NbSbTe in #12
functional: r2SCAN+rVV10
E_form: -0.32 eV/atom